polar orthorhombic HfO2 (space group 29) with a cation-site Sn fraction of 6.25%, clamped to the polar phase's (111) plane at +2% biaxial strain, in its own lowest orientation, one quasi-random Hf30Sn2O64 cell / HSE06 on r2SCAN+rVV10 geometries (remark: not checked against measurements) / total energy difference with respect to the Pca2_1 ferroelectric film: 0.0 meV per formula unit
Ba-doped polar orthorhombic Hf0.5Zr0.5O2 (Pca2₁) with Ba on 3.12% of cation sites and charge-compensating vacancies on 1.56% of O sites, clamped to the polar phase's (111) plane at +2% biaxial strain, in its own lowest orientation, one quasi-random Zr16Hf15BaO63 cell / PBEsol (remark: not checked against measurements) / total energy difference with respect to the Pca2_1 ferroelectric film: 0.0 meV per formula unit
monoclinic (P21/c) HfO2 with La on 6.25% of the cation sites and compensating vacancies on 1.56% of the O sites, clamped to the polar phase's (111) plane at -3% biaxial strain, in its own lowest orientation, one quasi-random Hf30La2O63 cell / HSE06 on r2SCAN+rVV10 geometries (remark: not checked against measurements) / total energy difference with respect to the Pca2_1 ferroelectric film: -0.2 meV per formula unit
polar orthorhombic (Pca21) ZrO2 with Ti on 12.5% of the cation sites, clamped to the polar phase's (001) plane at +2% biaxial strain, in its own lowest orientation, one quasi-random Zr28Ti4O64 cell / PBEsol (remark: not checked against measurements) / total energy difference with respect to the Pca2_1 ferroelectric film: -10.6 meV per formula unit
t-ZrO2:Al (P42/nmc) with 12.5% Al on the cation sublattice and 3.12% charge-compensating V_O on the O sublattice, clamped to the polar phase's (001) plane at -2% biaxial strain, in its own lowest orientation, one quasi-random Zr28Al4O62 cell / r2SCAN+rVV10 (remark: this method missed its lab check; the polar phase is strongly distorted; the tetragonal cell is distorted, and is tetragonal only on average) / total energy difference with respect to the Pca2_1 ferroelectric film: -33.9 meV per formula unit
AFE Pbca ZrO2 containing substitutional N (3.12% of anion sites) and compensating O vacancies (1.56% of O sites), clamped to the polar phase's (001) plane at +2% biaxial strain, in its own lowest orientation, Zr32O61N2 cell / r2SCAN+rVV10 (remark: not checked against measurements) / total energy difference with respect to the Pca2_1 ferroelectric film: -21.4 meV per formula unit
monoclinic (P21/c) HfO2 with Gd on 6.25% of the cation sites and compensating vacancies on 1.56% of the O sites, clamped to the polar phase's (001) plane at +1% biaxial strain, in its own lowest orientation, one quasi-random Hf30Gd2O63 cell / PBEsol (remark: not checked against measurements) / total energy difference with respect to the Pca2_1 ferroelectric film: -43.6 meV per formula unit
Pca2₁ HfO2:N (3.12% anion-site substitution, 1.56% of O sites vacant for charge compensation), clamped to the polar phase's (001) plane at -2% biaxial strain, in its own lowest orientation, Hf32O61N2 cell / r2SCAN (remark: not checked against measurements) / total energy difference with respect to the Pca2_1 ferroelectric film: -26.5 meV per formula unit
vacancy-compensated Zn-doped Hf0.5Zr0.5O2 (monoclinic, P21/c) with 3.12% Zn on cation sites and 1.56% vacancies on O sites, clamped to the polar phase's (111) plane at +2% biaxial strain, in its own lowest orientation, one quasi-random Zr16Hf15ZnO63 cell / r2SCAN+rVV10 (remark: not checked against measurements) / total energy difference with respect to the Pca2_1 ferroelectric film: -12.0 meV per formula unit
antipolar orthorhombic (Pbca) HfO2 doped with 6.25 cat.% Nd, charge-compensated by oxygen vacancies on 1.56% of the O sites, clamped to the polar phase's (001) plane at 0% biaxial strain, in its own lowest orientation, one quasi-random Hf30Nd2O63 cell / LDA (remark: not checked against measurements) / total energy difference with respect to the Pca2_1 ferroelectric film: -10.5 meV per formula unit
t-Hf0.5Zr0.5O2:Sr (P42/nmc) with 3.12% Sr on the cation sublattice and 1.56% charge-compensating V_O on the O sublattice, clamped to the polar phase's (111) plane at +3% biaxial strain, in its own lowest orientation, one quasi-random Zr16Hf15SrO63 cell / r2SCAN (remark: the same calculation in r2SCAN+rVV10 missed its lab check; the tetragonal cell is distorted, and is tetragonal only on average) / total energy difference with respect to the Pca2_1 ferroelectric film: -2.6 meV per formula unit
vacancy-compensated Ca-doped Hf0.5Zr0.5O2 (monoclinic, P21/c) with 6.25% Ca on cation sites and 3.12% vacancies on O sites, clamped to the polar phase's (001) plane at 0% biaxial strain, in its own lowest orientation, one quasi-random Hf15Zr15Ca2O62 cell / r2SCAN+rVV10 (remark: not checked against measurements) / total energy difference with respect to the Pca2_1 ferroelectric film: -19.8 meV per formula unit